DFT results

We ran DFT (PBE) on a (110)-oriented surface of NiSi2 (nickel disilicide) (Fm-3m) (5.7 Å film) and found that its N(E) within ~0.2 eV of EF is 0.509 states/eV per atom.
When TiNbC (P3m1) is calculated with r2SCAN meta-GGA, the N(E) within ~0.2 eV of EF is 0.945 states/eV per atom and the Fermi-surface average of vF is 2.700 10⁵ m/s.
We ran DFT (PBEsol) on hcp lead (P63/mmc) and found that its N(E) within ~0.2 eV of EF is 0.567 states/eV per atom and its Fermi-surface average of vF is 11.19 10⁵ m/s.
We ran DFT (PBE) on a thin (0001)-oriented layer of TaMo4 (about 14 Å thick ({111} on the underlying cubic axes), with W for the outermost Mo) and found that its N(E) within ~0.2 eV of EF is 0.694 states/eV per atom.
We ran DFT (PBEsol) on a (10-10)-oriented surface of ScMn2 Laves phase (4.2 Å film) (remark: doubtful) and found that its N(E) within ~0.2 eV of EF is 1.244 states/eV per atom.
When the (010) surface of Pt2STe (P21/m) (3.8 Å film) is calculated with DFT (PBEsol), the N(E) within ~0.2 eV of EF is 0.584 states/eV per atom.
We ran DFT (PBEsol) on a (111)-oriented surface of L12 lanthanum tristannide (13.7 Å film) (remark: doubtful) and found that its N(E) within ~0.2 eV of EF is 0.539 states/eV per atom.
We ran rev-vdW-DF2 on a (110)-oriented surface of WGeSi (I4mm) (18.4 Å film) and found that its N(E) within ~0.2 eV of EF is 0.502 states/eV per atom.
We ran WC on B20 NiSi (P213) and found that its N(E) within ~0.2 eV of EF is 0.338 states/eV per atom.
We ran WC on fcc calcium and found that its N(E) within ~0.2 eV of EF is 1.285 states/eV per atom and its Fermi-surface average of vF is 3.601 10⁵ m/s.
We ran r2SCAN meta-GGA on a (11-20)-oriented surface of Co2AsI (P-6m2) (10.8 Å film) and found that its N(E) within ~0.2 eV of EF is 0.838 states/eV per atom.
When a (100)-oriented surface of TiZnTe4 (P2/m) (5.9 Å film) is calculated with DFT-LDA, the N(E) within ~0.2 eV of EF is 0.355 states/eV per atom.
We ran PBE+D3(BJ) on a sheet of InSbTe3 (R3m) (2 layers) (remark: doubtful) and found that its N(E) within ~0.2 eV of EF is 0.119 states/eV per atom.
We ran DFT-LDA on the (10-10) surface of AuAgSn2 (P-3m1) (7.4 Å film) and found that its N(E) within ~0.2 eV of EF is 0.560 states/eV per atom.
We ran DFT-LDA on MgY2C2 (P-6m2) (remark: doubtful) and found that its N(E) within ~0.2 eV of EF is 0.141 states/eV per atom.
When a (11-20)-oriented surface of Cu3Zn (R-3m) (3.8 Å film) is calculated with DFT (PBE), the N(E) within ~0.2 eV of EF is 0.318 states/eV per atom.
When a (11-20)-oriented surface of Ca2N (dicalcium nitride) (R-3m) (9.0 Å film) is calculated with PBE+D3(BJ), the N(E) within ~0.2 eV of EF is 0.343 states/eV per atom.
We ran DFT (PBE) on CsCl-type CoFe and found that its N(E) within ~0.2 eV of EF is 0.669 states/eV per atom, its spin polarisation in the vicinity of the Fermi level is -58.27 % and its largest local spin magnetic moment μ_spin is 2.793 μ_B. Experimentally, CoFe (Pm-3m) has an ordered moment of 3.05 μB (ordered CsCl type, for Fe, approximate).
We ran DFT (PBEsol) on a (110)-oriented surface of MnPd2Li (Fm-3m) (4.3 Å film) (remark: doubtful) and found that its N(E) within ~0.2 eV of EF is 0.433 states/eV per atom.
When a (11-20)-oriented surface of In2CO (P3m1) (5.6 Å film) is calculated with DFT (PBE), the N(E) within ~0.2 eV of EF is 0.349 states/eV per atom.
When a (010)-oriented surface of ordered Zr0.5Ti0.5Si (Pmn21) (6.8 Å film) is calculated with DFT (PBEsol), the N(E) within ~0.2 eV of EF is 0.543 states/eV per atom.
When the (311) surface of fluorite-type CoSi2 (Fm-3m) (8.0 Å film) is calculated with DFT (PBE), the N(E) within ~0.2 eV of EF is 0.517 states/eV per atom.
We ran r2SCAN meta-GGA on a (11-20)-oriented surface of Ce2NiSi3 (P-6m2) (6.0 Å film) and found that its N(E) within ~0.2 eV of EF is 1.277 states/eV per atom.
When a (001)-oriented surface of Nb (niobium) (Im-3m) (9.9 Å film) is calculated with DFT (PBE), the N(E) within ~0.2 eV of EF is 1.038 states/eV per atom.